Relaxed structures from a DFT study of Ti(CH3)Cl3 adsorbed on Si-terminated C54-TiSi2(111) precovered with 17.6 H per nm²

They can include metastable forms and reference structures, such as a clean host or a free molecule. Learned potentials proposed many of the starting structures, and made any amorphous part.

A slab (CCl3H27Si48Ti25), relaxed in rev-vdW-DF2 with the first 30 atoms held:
104
Lattice="11.8869 0 0 -3.2621 11.4608 0 0 0 27.5" pbc="T T F"
Si 0.07 2.651 6
Si 6.014 2.651 6
Si 2.945 6.471 6
Si 8.889 6.471 6
Si -0.123 10.292 6
Si 5.82 10.292 6
Si 3.042 1.896 6.934
Si 8.986 1.896 6.934
Si -0.026 5.716 6.934
Si 5.917 5.716 6.934
Si 2.849 9.536 6.934
Si 8.792 9.536 6.934
Ti 5.072 0.384 7.256
Ti 11.016 0.384 7.256
Ti 2.004 4.204 7.256
Ti 7.947 4.204 7.256
Ti -1.065 8.024 7.256
Ti 4.879 8.024 7.256
Ti -0.968 3.448 8.19
Ti 4.975 3.448 8.19
Ti 1.907 7.269 8.19
Ti 7.85 7.269 8.19
Ti -1.162 11.089 8.19
Ti 4.782 11.089 8.19
Si 1.062 1.936 8.512
Si 7.005 1.936 8.512
Si 3.937 5.757 8.512
Si 9.88 5.757 8.512
Si 0.868 9.577 8.512
Si 6.812 9.577 8.512
Si 4.033 1.198 9.431
Si 9.96 1.203 9.425
Si 0.939 5.032 9.393
Si 6.86 5 9.428
Si -2.094 8.832 9.431
Si 3.814 8.829 9.396
Si 2.898 3.444 9.695
Si 8.845 3.454 9.726
Si -0.135 7.255 9.715
Si 5.795 7.288 9.731
Si 2.692 11.067 9.682
Si 8.693 11.084 9.706
Si -0.04 2.625 10.635
Si 2.834 6.541 10.602
Si 5.787 10.334 10.65
Si 8.84 6.483 10.687
Si 5.862 2.691 10.774
Si -0.281 10.282 10.754
Ti 7.875 1.099 10.902
Ti 1.784 8.8 10.914
Ti 2.045 1.182 11.029
Ti -0.994 4.974 11.034
Ti 4.801 4.996 10.983
Ti 7.795 8.786 11.031
Ti 4.934 0.335 11.944
Ti 10.912 0.424 11.874
Ti 1.741 4.159 11.879
Si 3.693 10.297 11.946
Si 9.697 2.556 12.039
Ti 7.887 4.189 12.047
Ti -1.117 7.976 11.957
Ti 4.862 8.021 12.025
Si 6.704 6.428 12.055
Si 1.043 6.601 12.243
Si 3.873 2.808 12.27
Si -2.255 10.396 12.313
H 9.078 8.657 12.437
H 3.212 0.938 12.457
H -0.066 4.409 12.477
Si 6.998 1.757 13.149
Si 3.453 5.893 13.124
Si 1.024 9.335 13.245
Si 6.843 9.67 13.213
Si 1.108 1.782 13.273
H 9.011 3.301 13.308
Si 10.017 5.676 13.271
H 5.92 7.124 13.329
H 3.623 7.46 13.398
H 5.242 9.336 13.408
H 6.579 11.224 13.395
H 11.426 1.503 13.465
H 6.752 3.315 13.467
H 8.403 5.435 13.478
H 0.86 10.898 13.536
H 5.598 1.167 13.594
H 1.035 3.349 13.564
H -1.99 7.233 13.551
H -0.446 8.865 13.585
H 4.034 2.775 13.772
H -2.046 10.382 13.808
H 7.761 1.356 14.385
H 3.809 5.452 14.525
H 1.697 8.92 14.516
H 1.657 1.329 14.592
H -1.372 5.21 14.607
H 7.35 9.261 14.566
Cl 4.057 10.582 16.104
Cl 9.856 1.885 16.214
Cl 6.207 2.665 16.615
Ti 7.829 1.177 16.729
C 7.999 0.939 18.758
H 8.793 0.206 18.965
H 7.037 0.582 19.155
H 8.255 1.914 19.201

A slab (CCl3H27Si48Ti25), relaxed in rev-vdW-DF2 with the first 30 atoms held:
104
Lattice="11.8869 0 0 -3.2621 11.4608 0 0 0 27.5" pbc="T T F"
Si 0.07 2.651 6
Si 6.014 2.651 6
Si 2.945 6.471 6
Si 8.889 6.471 6
Si -0.123 10.292 6
Si 5.82 10.292 6
Si 3.042 1.896 6.934
Si 8.986 1.896 6.934
Si -0.026 5.716 6.934
Si 5.917 5.716 6.934
Si 2.849 9.536 6.934
Si 8.792 9.536 6.934
Ti 5.072 0.384 7.256
Ti 11.016 0.384 7.256
Ti 2.004 4.204 7.256
Ti 7.947 4.204 7.256
Ti -1.065 8.024 7.256
Ti 4.879 8.024 7.256
Ti -0.968 3.448 8.19
Ti 4.975 3.448 8.19
Ti 1.907 7.269 8.19
Ti 7.85 7.269 8.19
Ti -1.162 11.089 8.19
Ti 4.782 11.089 8.19
Si 1.062 1.936 8.512
Si 7.005 1.936 8.512
Si 3.937 5.757 8.512
Si 9.88 5.757 8.512
Si 0.868 9.577 8.512
Si 6.812 9.577 8.512
Si 4.04 1.172 9.424
Si 9.945 1.231 9.411
Si 0.94 5.007 9.392
Si 6.877 5.044 9.447
Si -2.142 8.845 9.421
Si 3.834 8.853 9.426
Si 2.894 3.424 9.673
Si 8.845 3.495 9.738
Si -0.161 7.277 9.714
Si 5.769 7.293 9.708
Si 8.659 11.078 9.655
Si 2.772 11.098 9.78
Si 2.837 6.461 10.523
Si -0.106 2.664 10.684
Si 5.976 2.697 10.726
Si 8.836 6.558 10.691
Si -0.253 10.251 10.694
Si 5.72 10.335 10.729
Ti 1.97 1.123 10.906
Ti -1.048 5.004 10.957
Ti 4.838 5 11.024
Ti 1.85 8.763 11.014
Ti 8.02 1.221 11.11
Ti 7.784 8.903 11.18
Ti 10.931 0.469 11.789
Ti 4.861 0.33 11.941
Ti 1.82 4.073 11.9
Si 6.758 6.621 11.94
Si 3.866 2.652 11.982
Ti 7.771 4.302 12.002
Ti 4.58 7.948 12.023
Si 0.959 6.441 12.094
Ti -1.035 7.932 12.058
Si 3.729 10.36 12.175
Si 9.827 2.831 12.3
Si -2.145 10.482 12.267
H 3.117 0.97 12.386
H 0.129 4.806 12.405
H 9.209 8.791 12.42
H 9.276 0.987 12.517
H 2.733 8.104 12.491
H 4.871 4.752 12.86
H 7.189 8.77 13.013
Si 3.386 5.686 13.07
Si 1.046 1.736 13.156
H 3.025 3.278 13.207
Si 9.98 5.595 13.229
H 0.116 6.998 13.333
Si 1.04 9.453 13.27
Si 6.977 0.973 13.363
H 0.847 3.296 13.434
H 11.484 1.125 13.492
H 5.4 1.22 13.518
H 8.475 5.345 13.479
H -2.042 7.173 13.507
H 0.72 10.989 13.511
H -0.417 8.911 13.607
Si 7.229 10.243 13.626
H -1.802 10.499 13.726
H 10.056 2.869 13.794
Ti 5.747 6.022 14.087
H 5.805 10.456 14.059
Cl 6.696 3.774 14.303
H 1.692 1.361 14.459
H -1.301 5.174 14.534
Cl 4.662 8.169 14.481
H 1.686 9.084 14.572
H 7.362 0.868 14.803
H 8.039 9.957 14.852
C 3.591 5.295 15.019
H 3.377 4.224 15.138
H 2.754 5.888 15.422
Cl 7.351 6.773 15.509
H 4.429 5.528 15.717

A slab (CCl3H27Si48Ti25), relaxed in rev-vdW-DF2 with the first 30 atoms held:
104
Lattice="11.8869 0 0 -3.2621 11.4608 0 0 0 27.5" pbc="T T F"
Si 0.07 2.651 6
Si 6.014 2.651 6
Si 2.945 6.471 6
Si 8.889 6.471 6
Si -0.123 10.292 6
Si 5.82 10.292 6
Si 3.042 1.896 6.934
Si 8.986 1.896 6.934
Si -0.026 5.716 6.934
Si 5.917 5.716 6.934
Si 2.849 9.536 6.934
Si 8.792 9.536 6.934
Ti 5.072 0.384 7.256
Ti 11.016 0.384 7.256
Ti 2.004 4.204 7.256
Ti 7.947 4.204 7.256
Ti -1.065 8.024 7.256
Ti 4.879 8.024 7.256
Ti -0.968 3.448 8.19
Ti 4.975 3.448 8.19
Ti 1.907 7.269 8.19
Ti 7.85 7.269 8.19
Ti -1.162 11.089 8.19
Ti 4.782 11.089 8.19
Si 1.062 1.936 8.512
Si 7.005 1.936 8.512
Si 3.937 5.757 8.512
Si 9.88 5.757 8.512
Si 0.868 9.577 8.512
Si 6.812 9.577 8.512
Si 4.043 1.179 9.417
Si 9.932 1.203 9.415
Si 0.931 5.021 9.382
Si -2.151 8.839 9.416
Si 3.831 8.845 9.425
Si 6.888 5.041 9.459
Si 2.902 3.438 9.665
Si 8.83 3.471 9.742
Si -0.168 7.286 9.705
Si 5.784 7.3 9.741
Si 8.654 11.088 9.694
Si 2.756 11.084 9.751
Si 2.839 6.466 10.521
Si -0.028 2.667 10.597
Si 6.001 2.726 10.748
Si 8.855 6.568 10.706
Si -0.236 10.268 10.672
Si 5.736 10.302 10.783
Ti 1.991 1.112 10.921
Ti 7.946 1.154 11.009
Ti -1.044 4.989 10.972
Ti 4.835 5.008 11.024
Ti 1.839 8.761 10.997
Ti 7.812 8.895 11.147
Ti 4.87 0.331 11.927
Ti 10.917 0.506 11.876
Si 3.886 2.666 11.947
Ti 1.819 4.07 11.89
Si 9.82 2.8 12.038
Si 6.762 6.649 11.979
Ti 4.55 7.934 12.047
Ti -1.006 7.956 12.05
Ti 7.838 4.304 12.099
Si 0.945 6.44 12.083
Si 3.711 10.33 12.158
Si -2.146 10.406 12.224
H 3.131 0.971 12.401
H 9.188 1.089 12.443
H 0.116 4.76 12.426
H 2.692 8.099 12.475
H 4.856 4.758 12.855
H 7.704 8.515 12.955
Si 3.359 5.67 13.064
Si 1.104 1.759 13.163
H 3.055 3.289 13.175
Si 9.993 5.714 13.233
Si 7 0.942 13.315
H 8.968 3.225 13.301
H 0.105 7.001 13.337
Si 1.045 9.463 13.255
H 11.403 1.618 13.359
H 0.95 3.331 13.44
H 5.43 1.206 13.514
H 8.48 5.431 13.499
H 9.771 7.282 13.486
H 0.734 10.999 13.489
H 10.382 0.115 13.559
H -0.42 8.945 13.592
Si 7.342 9.98 13.603
H -1.787 10.537 13.68
Ti 5.676 6.044 14.117
H 5.946 9.802 14.068
Cl 6.611 3.823 14.363
H 1.632 1.367 14.509
H -1.317 5.26 14.542
Cl 4.437 8.098 14.544
H 1.685 9.097 14.558
H 7.437 0.857 14.744
H 8.239 9.898 14.792
C 3.541 5.224 15.007
H 3.382 4.14 15.096
H 2.66 5.761 15.394
Cl 7.271 6.885 15.498
H 4.342 5.489 15.734

A slab (CCl3H27Si48Ti25), relaxed in rev-vdW-DF2 with the first 30 atoms held:
104
Lattice="11.8869 0 0 -3.2621 11.4608 0 0 0 27.5" pbc="T T F"
Si 0.07 2.651 6
Si 6.014 2.651 6
Si 2.945 6.471 6
Si 8.889 6.471 6
Si -0.123 10.292 6
Si 5.82 10.292 6
Si 3.042 1.896 6.934
Si 8.986 1.896 6.934
Si -0.026 5.716 6.934
Si 5.917 5.716 6.934
Si 2.849 9.536 6.934
Si 8.792 9.536 6.934
Ti 5.072 0.384 7.256
Ti 11.016 0.384 7.256
Ti 2.004 4.204 7.256
Ti 7.947 4.204 7.256
Ti -1.065 8.024 7.256
Ti 4.879 8.024 7.256
Ti -0.968 3.448 8.19
Ti 4.975 3.448 8.19
Ti 1.907 7.269 8.19
Ti 7.85 7.269 8.19
Ti -1.162 11.089 8.19
Ti 4.782 11.089 8.19
Si 1.062 1.936 8.512
Si 7.005 1.936 8.512
Si 3.937 5.757 8.512
Si 9.88 5.757 8.512
Si 0.868 9.577 8.512
Si 6.812 9.577 8.512
Si 4.034 1.199 9.431
Si 9.955 1.202 9.428
Si 0.94 5.031 9.392
Si 6.86 4.999 9.429
Si -2.093 8.833 9.431
Si 3.815 8.829 9.395
Si 2.9 3.443 9.694
Si 8.843 3.454 9.729
Si -0.135 7.255 9.713
Si 5.794 7.288 9.731
Si 2.694 11.07 9.68
Si 8.692 11.084 9.706
Si -0.04 2.625 10.633
Si 2.834 6.54 10.602
Si 8.84 6.483 10.687
Si 5.787 10.337 10.65
Si 5.864 2.69 10.784
Si -0.279 10.282 10.751
Ti 7.872 1.102 10.917
Ti 1.783 8.798 10.909
Ti 2.045 1.182 11.025
Ti -0.996 4.972 11.028
Ti 4.8 4.995 10.983
Ti 7.795 8.786 11.031
Ti 4.935 0.335 11.939
Ti 10.916 0.424 11.877
Ti 1.743 4.163 11.874
Si 3.691 10.293 11.94
Si 9.7 2.557 12.04
Ti -1.117 7.978 11.954
Ti 4.86 8.019 12.025
Ti 7.886 4.183 12.053
Si 6.704 6.426 12.054
Si 1.041 6.602 12.242
Si 3.872 2.806 12.272
Si -2.251 10.399 12.312
H 9.08 8.658 12.44
H 3.215 0.944 12.453
H -0.064 4.418 12.472
Si 3.452 5.891 13.122
Si 7.027 1.724 13.213
Si 1.023 9.335 13.238
Si 6.842 9.665 13.207
Si 1.112 1.797 13.261
H 9.022 3.3 13.313
Si 10.021 5.679 13.264
H 5.921 7.123 13.328
H 3.62 7.458 13.396
H 5.237 9.341 13.409
H 6.586 11.22 13.399
H 11.431 1.507 13.469
H 6.761 3.294 13.477
H 8.41 5.436 13.479
H -1.989 7.234 13.538
H 0.861 10.897 13.521
H 5.589 1.17 13.585
H 1.031 3.362 13.556
H -0.444 8.864 13.584
H 4.021 2.774 13.775
H -2.027 10.381 13.805
H 7.725 1.341 14.486
H 3.806 5.451 14.524
H 1.702 8.923 14.508
H 1.67 1.357 14.577
H -1.36 5.217 14.598
H 7.342 9.248 14.561
H 8.507 11.342 15.712
Cl -2.052 8.197 16.411
Cl 0.028 11.2 16.545
C 8.543 11.291 16.812
H 0.034 0.84 17.237
H 7.629 10.814 17.201
Ti -1.73 10.157 17.343
Cl -1.767 10.085 19.53

A slab (CCl3H27Si48Ti25), relaxed in rev-vdW-DF2 with the first 30 atoms held:
104
Lattice="11.8869 0 0 -3.2621 11.4608 0 0 0 27.5" pbc="T T F"
Si 0.07 2.651 6
Si 6.014 2.651 6
Si 2.945 6.471 6
Si 8.889 6.471 6
Si -0.123 10.292 6
Si 5.82 10.292 6
Si 3.042 1.896 6.934
Si 8.986 1.896 6.934
Si -0.026 5.716 6.934
Si 5.917 5.716 6.934
Si 2.849 9.536 6.934
Si 8.792 9.536 6.934
Ti 5.072 0.384 7.256
Ti 11.016 0.384 7.256
Ti 2.004 4.204 7.256
Ti 7.947 4.204 7.256
Ti -1.065 8.024 7.256
Ti 4.879 8.024 7.256
Ti -0.968 3.448 8.19
Ti 4.975 3.448 8.19
Ti 1.907 7.269 8.19
Ti 7.85 7.269 8.19
Ti -1.162 11.089 8.19
Ti 4.782 11.089 8.19
Si 1.062 1.936 8.512
Si 7.005 1.936 8.512
Si 3.937 5.757 8.512
Si 9.88 5.757 8.512
Si 0.868 9.577 8.512
Si 6.812 9.577 8.512
Si 4.034 1.199 9.431
Si 9.955 1.202 9.427
Si 0.941 5.031 9.392
Si 6.859 5 9.428
Si -2.094 8.832 9.431
Si 3.815 8.829 9.395
Si 2.9 3.444 9.695
Si 8.842 3.454 9.727
Si -0.136 7.255 9.714
Si 5.795 7.289 9.732
Si 2.694 11.069 9.68
Si 8.691 11.084 9.705
Si -0.039 2.624 10.634
Si 2.834 6.54 10.602
Si 8.84 6.483 10.687
Si 5.787 10.337 10.65
Si 5.864 2.69 10.78
Si -0.278 10.283 10.752
Ti 7.872 1.102 10.916
Ti 1.783 8.798 10.908
Ti 2.043 1.182 11.027
Ti -0.995 4.971 11.025
Ti 4.8 4.996 10.984
Ti 7.795 8.786 11.033
Ti 4.937 0.34 11.936
Ti 10.914 0.424 11.874
Ti 1.741 4.16 11.877
Si 3.69 10.294 11.941
Si 9.7 2.559 12.038
Ti 7.883 4.184 12.048
Ti -1.116 7.975 11.959
Ti 4.862 8.021 12.028
Si 6.704 6.426 12.055
Si 1.043 6.601 12.246
Si 3.873 2.808 12.271
Si -2.253 10.393 12.302
H 9.075 8.647 12.444
H 3.221 0.953 12.45
H -0.066 4.41 12.47
Si 3.448 5.895 13.125
Si 7.028 1.73 13.209
Si 1.034 9.348 13.231
Si 6.846 9.671 13.211
Si 1.111 1.784 13.271
H 9.019 3.303 13.31
Si 10.01 5.665 13.258
H 5.923 7.123 13.331
H 3.622 7.461 13.4
H 5.241 9.342 13.412
H 6.581 11.226 13.391
H 11.431 1.499 13.472
H 6.759 3.3 13.473
H 8.396 5.44 13.468
H 0.854 10.909 13.522
H 5.589 1.177 13.58
H 1.035 3.349 13.565
H -1.971 7.222 13.553
H -0.433 8.867 13.584
H 4.021 2.779 13.774
H -2.051 10.385 13.799
H 7.723 1.347 14.483
H 3.796 5.454 14.528
H 1.716 8.951 14.503
H 1.665 1.33 14.588
H -1.38 5.169 14.58
H 7.351 9.269 14.567
H -1.054 9.928 15.674
Cl 0.5 6.815 16.345
Cl 8.767 7.306 16.507
C -0.925 9.848 16.767
H 0.083 10.185 17.057
Ti -1.158 7.891 17.3
H -1.692 10.452 17.278
Cl -1.06 7.865 19.487

A slab (CCl3H27Si48Ti25), relaxed in rev-vdW-DF2 with the first 30 atoms held:
104
Lattice="11.8869 0 0 -3.2621 11.4608 0 0 0 27.5" pbc="T T F"
Si 0.07 2.651 6
Si 6.014 2.651 6
Si 2.945 6.471 6
Si 8.889 6.471 6
Si -0.123 10.292 6
Si 5.82 10.292 6
Si 3.042 1.896 6.934
Si 8.986 1.896 6.934
Si -0.026 5.716 6.934
Si 5.917 5.716 6.934
Si 2.849 9.536 6.934
Si 8.792 9.536 6.934
Ti 5.072 0.384 7.256
Ti 11.016 0.384 7.256
Ti 2.004 4.204 7.256
Ti 7.947 4.204 7.256
Ti -1.065 8.024 7.256
Ti 4.879 8.024 7.256
Ti -0.968 3.448 8.19
Ti 4.975 3.448 8.19
Ti 1.907 7.269 8.19
Ti 7.85 7.269 8.19
Ti -1.162 11.089 8.19
Ti 4.782 11.089 8.19
Si 1.062 1.936 8.512
Si 7.005 1.936 8.512
Si 3.937 5.757 8.512
Si 9.88 5.757 8.512
Si 0.868 9.577 8.512
Si 6.812 9.577 8.512
Si 4.065 1.189 9.429
Si 9.934 1.193 9.419
Si 0.917 5.028 9.367
Si -2.145 8.845 9.42
Si 3.839 8.836 9.422
Si 6.878 5.019 9.479
Si 2.917 3.431 9.66
Si 8.815 3.455 9.734
Si -0.167 7.287 9.702
Si 5.791 7.295 9.735
Si 2.761 11.065 9.734
Si 8.671 11.101 9.713
Si 2.824 6.439 10.542
Si -0.046 2.66 10.585
Si 8.85 6.573 10.694
Si -0.233 10.288 10.675
Si 5.883 2.672 10.833
Si 5.752 10.304 10.79
Ti 7.929 1.148 10.993
Ti 2.027 1.161 10.965
Ti -1.053 4.992 10.951
Ti 1.843 8.76 10.981
Ti 4.836 5.01 11.062
Ti 7.824 8.903 11.162
Ti 1.742 4.141 11.782
Ti 4.914 0.292 11.911
Ti 10.935 0.521 11.891
Si 9.809 2.792 12.017
Si 6.774 6.643 11.972
Ti 4.567 7.904 12.024
Ti -1.026 7.974 12.036
Ti 7.839 4.298 12.1
Si 0.93 6.472 12.086
Si 3.732 10.286 12.143
Si 3.816 2.738 12.246
Si -2.129 10.435 12.246
H 3.235 0.992 12.38
H 9.179 1.077 12.42
H 0.091 4.785 12.405
H 2.688 8.028 12.425
H 4.951 4.686 12.881
H 7.708 8.528 12.969
Si 3.355 5.443 13.122
Si 1.134 1.882 13.186
Si 9.982 5.732 13.212
Si 1.05 9.444 13.24
Si 7.057 0.894 13.325
H 8.973 3.229 13.285
H 0.073 7.008 13.334
H -0.461 1.706 13.354
H 1.025 3.452 13.45
H 8.47 5.446 13.481
H 9.75 7.296 13.472
H 0.753 10.981 13.47
H 10.404 0.129 13.583
H 5.519 1.021 13.593
H -0.425 8.956 13.575
Si 7.343 9.988 13.621
H 4.058 2.622 13.725
H -1.773 10.573 13.703
Ti 5.713 5.993 14.105
H 5.945 9.796 14.086
Cl 6.693 3.793 14.394
H 1.644 1.469 14.534
H -1.317 5.27 14.514
Cl 4.418 8.007 14.502
H 1.683 9.064 14.543
H 7.565 0.759 14.727
H 8.241 9.899 14.809
C 3.561 5.115 15.049
H 3.346 4.044 15.171
H 2.743 5.718 15.472
Cl 7.274 6.872 15.506
H 4.43 5.328 15.714

A slab (H24Si48Ti24), relaxed in rev-vdW-DF2 with the first 30 atoms held:
96
Lattice="11.8869 0 0 -3.2621 11.4608 0 0 0 27.5" pbc="T T F"
Si 0.07 2.651 6
Si 6.014 2.651 6
Si 2.945 6.471 6
Si 8.889 6.471 6
Si -0.123 10.292 6
Si 5.82 10.292 6
Si 3.042 1.896 6.934
Si 8.986 1.896 6.934
Si -0.026 5.716 6.934
Si 5.917 5.716 6.934
Si 2.849 9.536 6.934
Si 8.792 9.536 6.934
Ti 5.072 0.384 7.256
Ti 11.016 0.384 7.256
Ti 2.004 4.204 7.256
Ti 7.947 4.204 7.256
Ti -1.065 8.024 7.256
Ti 4.879 8.024 7.256
Ti -0.968 3.448 8.19
Ti 4.975 3.448 8.19
Ti 1.907 7.269 8.19
Ti 7.85 7.269 8.19
Ti -1.162 11.089 8.19
Ti 4.782 11.089 8.19
Si 1.062 1.936 8.512
Si 7.005 1.936 8.512
Si 3.937 5.757 8.512
Si 9.88 5.757 8.512
Si 0.868 9.577 8.512
Si 6.812 9.577 8.512
Si 4.043 1.189 9.429
Si 9.944 1.203 9.419
Si 0.942 5.029 9.403
Si 6.87 5.009 9.428
Si -2.128 8.854 9.412
Si 3.821 8.853 9.406
Si 2.905 3.431 9.7
Si 8.831 3.455 9.694
Si -0.164 7.281 9.71
Si 5.758 7.316 9.657
Si 2.747 11.083 9.726
Si 8.653 11.107 9.719
Si -0.026 2.652 10.631
Si 2.861 6.459 10.593
Si 8.876 6.553 10.652
Si -0.246 10.277 10.703
Si 5.721 10.317 10.687
Si 5.9 2.667 10.846
Ti 2.016 1.15 10.998
Ti 7.933 1.165 10.982
Ti -1.053 4.981 10.991
Ti 4.841 4.967 11.036
Ti 1.859 8.776 11.017
Ti 7.796 8.844 11.05
Si 6.756 6.539 11.832
Ti 4.887 0.302 11.905
Ti 10.836 0.431 11.911
Ti 1.783 4.152 11.874
Ti 7.89 4.269 11.934
Ti 4.738 8.059 11.914
Si 9.814 2.772 12.034
Ti -1.06 7.975 12.034
Si 0.899 6.492 12.098
Si 3.711 10.335 12.112
Si -2.226 10.388 12.24
Si 3.874 2.756 12.305
H 3.259 1.072 12.416
H 9.12 1.099 12.46
H 0.131 4.831 12.466
H 2.932 8.267 12.499
H 8.019 8.384 12.782
H 4.861 4.868 12.878
Si 3.518 5.936 12.993
Si 1.084 1.788 13.235
H 8.817 3.217 13.249
Si 9.869 5.723 13.213
Si 7.048 0.879 13.325
H 0.012 7.007 13.34
Si 1.018 9.459 13.26
Si 6.941 9.561 13.306
H 8.282 5.454 13.418
H 11.411 1.485 13.48
H 0.948 3.352 13.505
H 9.687 7.282 13.485
H 5.471 8.963 13.524
H 0.718 10.998 13.473
H 6.695 11.142 13.476
H 5.505 1.054 13.576
H -0.469 8.996 13.571
H 3.998 2.763 13.809
H -2.073 10.448 13.751
H 1.648 1.362 14.557
H 10.374 5.272 14.553
H 1.638 9.092 14.576
H 7.526 0.794 14.744
H 7.43 9.32 14.704
